tetragonal RaPo$_{3}$ (P4/mbm), arsenic atom occupying a polonium lattice site (6-fold site), 1 out of 24
functional: DD-RSH-CAM
calculated largest energy gap near the Fermi level: 0.571 eV
maximum spin magnetic moment on a single atom: 0.233 μ_B

monoclinic Al$_{4}$In$_{3}$P$_{6}$As (Cm), neutral vacancy on the indium sublattice (site 2 of 3), 42-atom supercell, referenced to the pure elements
functional: SevenNet-0 (machine-learned potential)
formation energy: 2.19 eV

monoclinic InCuMg$_{2}$Se$_{4}$ (Cm), neutral vacancy on the indium sublattice, 32-site supercell
functional: DFT-r2SCAN
remark: doubtful: the moment doesn't fit the electron count, so bands are partly filled on this k-mesh
net μ$_{spin}$ per cell: 1.143 μ_B
maximum spin magnetic moment on a single atom: 0.169 μ_B

tetragonal GeSc$_{2}$Te$_{4}$(100) (I$\bar{4}$m2), film 8.7 angstroms in thickness
functional: HSEsol
calculated smallest valence-to-conduction band gap at the same k-point: 1.134 eV

Pt5Au (P4/mmm), (110) surface, 7.9 Å film
functional: DFT-r2SCAN
E$_{surf}$: 1.85 J/m²

rhombohedral ZnCePO (R$\bar{3}$m), nitrogen atom occupying an oxygen lattice site, 1 out of 8
functional: SevenNet-0 (machine-learned potential)
ΔE$_{sub}$: 2.96 eV

hexagonal Zn$_{2}$Ir$_{3}$La (P6/mmm), neutral vacancy on the iridium sublattice, 36-atom supercell, referenced to the pure elements
functional: DFT-HSE06
remark: doubtful: it includes the strain energy of another functional's geometry
formation energy: 1.06 eV

orthorhombic Pd$_{2}$LuSi (Pnma)
functional: DFT-HSE06
calculated bandgap: 0.00 eV

tetragonal Al$_{4}$Ru$_{5}$Ti (P4/mmm), neutral ruthenium-on-aluminum antisite defect (site 1 of 2), 40-atom supercell, referenced to the pure elements
functional: DFT-PBEsol
remark: doubtful
formation energy: 2.14 eV

Ge6S3SeTe2 (Pm), neutral S vacancy (site 3 of 3), 24-atom cell
functional: DFT-HSE06
calculated largest energy gap near the Fermi level: 0.467 eV
calculated HOMO-LUMO energy gap ΔE$_{HL}$: 0.467 eV

monoclinic ZrHfS$_{2}$Se$_{2}$ (P2/m), phosphorus atom occupying a selenium lattice site (next to 3 Zr), 1 out of 8
functional: HSE06+D3(BJ)
remark: doubtful: it includes the strain energy of another functional's geometry
ΔE$_{sub}$: 2.59 eV

tetragonal CaSr$_{4}$O$_{5}$ (I4/m)
functional: DFT-HSE06
calculated bandgap: 4.89 eV